formula	symmetry	case	method	remark	result
a-MoO3 with 4.1 OH/nm² (Mo native oxide model)	-	reaction Ru(tmm)(CO)3 → Ru(tmm)(CO)2* + CO (Ru(tmm)(CO)3 = tricarbonyl(trimethylenemethane)ruthenium) at a full inhibitor layer of (dimethylamino)trimethylsilane (bound by SiMe3(NMe2) + H* → SiC3H9* + C2H7N; 2.7 per nm²), less one molecule per cell,, slab cell with a surface area of 1.46 nm²	HSE06-D3(BJ)//r2SCAN+rVV10	not checked against measurements; a structure isn't fully relaxed; from a constrained structure, not a true saddle; one patch of a glass that a learned potential made	activation barrier (from the adsorbed state) 2.10 eV
SiO2/Si0.75Ge0.25(110) strained to Si	-	Si atom (bonded to 4 O at 1.60 to 1.63 Å; 5.0 Å into the amorphous SiO2 from the interface) in a stack	HSE	one small model of the interface	intrinsic-atomic-orbital (IAO) charge of Si (ground state) 1.86 e
NHNH* dissociation to 2 NH* on Ru(0001)	-	-	r2SCAN+rVV10//rev-vdW-DF2	the same calculation in rev-vdW-DF2 missed its lab check	activation barrier from the adsorbed reactant 0.75 eV; energy of the transition state relative to the gas-phase reactant -2.12 eV
a-InGaZnO4 model prepared by cooling at 270 K/ps	-	O atom (bonded to 1 In and 2 Ga; to 1 In, 2 Ga and 1 Zn without the defect; 1.71 Å from the defect) at interstitial H (charge -1; as a hydroxyl; nearest metals Zn at 2.1 Å, Ga at 2.3 Å, Ga at 2.5 Å, In at 2.9 Å and In at 3.2 Å)	r²SCAN	not checked against measurements; a learned potential made the glass; metals trap two of the electrons, and in HSE06 such forms are almost never as stable as charge +1; includes a lasting rearrangement of the glass; without the cell's charged background, about 0.2 eV higher per unit of positive charge; with the core hole its sign may differ	initial-state O 1s binding-energy shift (relative to its element's mean in the defect-free film) 0.02 eV; initial-state O 1s binding-energy shift (relative to the same atom without the defect) -0.65 eV
*CH2CH → *CH2C + *H over Mo(111)	-	-	harmonic transition-state theory on r2SCAN+rVV10//rev-vdW-DF2	the same calculation in rev-vdW-DF2 missed its lab check on barriers	log10 of the forward rate constant in s⁻¹ (200 °C) 10.8; log10 of the forward rate constant in s⁻¹ (300 °C) 11.3; log10 of the forward rate constant in s⁻¹ (400 °C) 11.6; log10 of the backward rate constant in s⁻¹ (300 °C, per site at unit coverages) 5.7
Al2O3/SiO2/Si(001)	-	Si atom (bonded to 4 Si at 2.35 to 2.37 Å; 7.2 Å into the Si from the Si/SiO2 interface at the channel's lower face) in a stack	HSE	one small model of the interface	intrinsic-atomic-orbital (IAO) charge of Si (ground state) 0.00 e
baddeleyite (ZrO2)	-	Be-on-Zr substitution, charge state -2	r²SCAN	such values missed their lab check, which had only other elements	initial-state Zr 3d binding-energy shift from the perfect crystal (one atom 3.0 Å from the defect's centre) -0.31 eV; initial-state Zr 3d binding-energy shift from the perfect crystal (one atom 3.3 Å from the defect's centre) -0.32 eV; initial-state Zr 3d binding-energy shift from the perfect crystal (one atom 3.4 Å from the defect's centre) -0.38 eV; initial-state Zr 3d binding-energy shift from the perfect crystal (one atom 3.5 Å from the defect's centre) -0.30 eV; initial-state Zr 3d binding-energy shift from the perfect crystal (one atom 3.6 Å from the defect's centre) -0.47 eV; initial-state Zr 3d binding-energy shift from the perfect crystal (one atom 3.8 Å from the defect's centre) -0.47 eV
rearranged, initially bare m-HfO2(001) slab with O replaced at an areal density of 2.8 nm⁻² by 2 Br per O	-	A = 1.05 nm² per surface cell	rev-vdW-DF2//r2SCAN+rVV10	a rebuilt layer, which a real surface needn't reach	shift of the vacuum level from the unmodified surface (against the potential deep in the slab) 0.03 eV
amorphous Si3N4 surface with 4.3 NH2 and 4.3 NH groups per nm²	-	Cl atom (bonded to Si; accepting an H bond from N; one of 2 alike) of intact adsorbed SiCl4, at a coverage of 0.86/nm²	HSE06 ΔSCF on r2SCAN+rVV10 geometries	its lab check passed, but had no case like this; one small patch, and a learned potential made the glass; the surface is metastable, as it has a lower form; a bond of the surface opens	core-level Cl 2p3/2 binding energy (from the vacuum level of the adsorbate-free surface, calibrated to one measured line) 203.27 eV
gaseous Ir(MeCp)(chd)	-	10 Pa in 100 Pa of N2, chd: 1,3-cyclohexadiene	unimolecular rate theory on ωB97M-V//PBE0-D3(BJ)	this method missed its lab check on main-group rates; faster routes may be missing	log10 of an upper bound on the total one-step unimolecular decomposition rate in s⁻¹ (100 °C) -33.5; log10 of an upper bound on the total one-step unimolecular decomposition rate in s⁻¹ (200 °C) -22.2; log10 of an upper bound on the total one-step unimolecular decomposition rate in s⁻¹ (300 °C) -14.9; log10 of an upper bound on the total one-step unimolecular decomposition rate in s⁻¹ (400 °C) -9.7; temperature at which an upper bound on the total one-step unimolecular decomposition rate reaches 0.01 s⁻¹ 640 °C
adsorbate-free (111) surface of CoSi2 with Si/Co/Si as its top three atomic layers	-	surface Co atom (bonded to 6 Si, and to O and Mo of the adsorbate; 0.5 Å below the adsorbate-free surface's top heavy atom; one of 2 alike) beside intact adsorbed MoO2Cl2, at a coverage of 0.91/nm²	RPBE ΔSCF on r2SCAN+rVV10 geometries	its lab check passed, but had no case like this; partly dissociated, with a bond stretched by over 18%	core-level Co 2p3/2 binding-energy shift (relative to the substrate's own line) -0.08 eV
In(acac)3 adsorbed on bare Cu(111)	-	coverage 0.67 per nm², reacted: split into InC10H14O4 (on Cu) and C5H7O2 (on Cu), 2 In-O bonds opened	vdW-DF2	the same calculation in r2SCAN+rVV10 missed its lab check; other products may be lower	reactive adsorption energy from the gas (negative if exothermic) -1.24 eV
C diffusion along the Σ9 (114)[1-10] symmetric tilt grain boundary in bcc W	-	-	RPBE	the same calculation in r2SCAN missed its lab check	migration barrier of the interstitial C (along [1-10]) 1.63 eV; migration barrier of the interstitial C (along [22-1]) 3.62 eV
amorphous HfO2 between (001)-oriented TiN electrodes	-	-	LAK	one small model of the interface	number of Bader electrons gained by the electrode per interface area -0.59 per nm²
wurtzite Zn0.67Mg0.33O:La with 8.33% cation-site substitution and 4.17% of cation sites vacant for charge compensation	-	zero stress, single Zn26Mg16La4O48 SQS, monodomain state	GGA-PBEsol	the same calculation in r2SCAN+rVV10 missed its lab check	piezoelectric constant d33 21.8 pm/V; piezoelectric constant d31 -9.3 pm/V; piezoelectric constant d15 -25.8 pm/V; piezoelectric constant d33,f of a clamped film (along c) 11.79 pm/V
methylated amorphous SiO2 (a model of SiOCH), with 2.8 Si-CH3 and 1.4 OH per nm²	-	reaction O-H* + AlHMe2 → O-AlHMe* + CH4 (AlHMe2 = hydridodimethylaluminium), 1.45 nm² cell	r2SCAN+rVV10	one patch of a glass that a learned potential made; the slab may have a lower form	H-C distance at the transition state (a bond that the reaction forms) 1.57 Å; Al-O distance at the transition state (a bond that the reaction forms) 1.91 Å; O-H distance at the transition state (a bond that the reaction breaks) 1.13 Å; Al-C distance at the transition state (a bond that the reaction breaks) 2.09 Å; lower bound on the transition state's imaginary frequency 874 cm-1
reaction [In(NH3)3(H2O)3]³⁺ ⇌ [In(NH3)3(OH)(H2O)2]²⁺ + H⁺ in aqueous solution	-	-	ωB97M-V/SMD//B3LYP-D4 with no outer waters and a literature proton hydration energy	this method missed its lab check; the method's mean absolute error on like measurements is 4.1 log units	pKa at 25 °C 1.2; standard Gibbs energy of reaction at 25 °C 6.6 kJ/mol
a-InGaZnO (In:Ga:Zn = 1:2:1)	-	O atom (bonded to 2 In and 1 Ga; 3.82 Å from the defect) at an O vacancy holding one H (charge -1; as H on metal; the missing O was bonded to 1 In and 2 Ga; nearest metals Ga at 1.9 Å, In at 2.5 Å, Ga at 2.7 Å, In at 3.0 Å and In at 3.6 Å)	r²SCAN	not checked against measurements; a learned potential made the glass; metals trap two of the electrons, and in HSE06 such forms are almost never as stable as charge +1; includes a lasting rearrangement of the glass; without the cell's charged background, about 0.2 eV higher per unit of positive charge; with the core hole its sign may differ	initial-state O 1s binding-energy shift (relative to its element's mean in the defect-free film) -0.35 eV; initial-state O 1s binding-energy shift (relative to the same atom without the defect) 0.03 eV
reaction Ni(iPr-amd)2* → Ni(CH3CH(CH3)NC(CH3)NC(CH3)CH3)(iPr-amd)* + H* on Al/Ni-terminated NiAl(110) precovered with 12.2 Al per nm²	-	1.64 nm² cell, iPr-amd: N,N'-diisopropylacetamidinate	rev-vdW-DF2	this method missed its lab check on clean surfaces' barriers; the surface itself rearranges	energy of the transition state relative to the gas-phase reactant -2.35 eV
uncovered (10-10) face of ZnO in the wurtzite structure	-	reaction HfCl4 → HfCl3* + Cl* (dissociative adsorption), lateral cell area of 1.34 nm²	ωB97M-V//r2SCAN+rVV10	r2SCAN+rVV10 missed its lab check on barriers	activation barrier (from the adsorbed state) 0.39 eV; transition-state energy (relative to the separated reactants) -3.83 eV; reverse barrier 0.14 eV
In2O3 bulk	Ia-3	etch reaction 1/2 In2O3(s) + 3 HCl(g) + 2 CO(g) → InCl3(CO)2(g) + 1.5 H2O(g)	r2SCAN+rVV10	-	overall reaction energy per atom removed -0.79 eV
dissociation of Ru(CH2C(CH)CH2)* into Ru* and CH2C(CH)CH2* on Al-terminated RuAl(100)	-	-	harmonic transition-state theory on optB88-vdW//rev-vdW-DF2	the same calculation in rev-vdW-DF2 missed its lab check on barriers	log10 of the forward rate constant in s⁻¹ (200 °C) 4.8; log10 of the forward rate constant in s⁻¹ (300 °C) 6.2; log10 of the forward rate constant in s⁻¹ (400 °C) 7.2; log10 of the backward rate constant in s⁻¹ (300 °C, per site at unit coverages) 6.2
gaseous SbI	-	-	PBE0-D3(BJ)	-	Sb-I distance (centre to ligand) 2.682 Å; intrinsic atomic orbital charge on the central Sb 0.15 e; Bader charge on the central Sb 0.34 e
atomic H adsorbed on bare Pt(111)	-	coverage 0.94 per nm²	vdW-DF2	the same calculation in r2SCAN+rVV10 missed its lab check	adsorption energy (negative if bound) -2.60 eV; adsorption energy (against half a free H2 molecule) -0.16 eV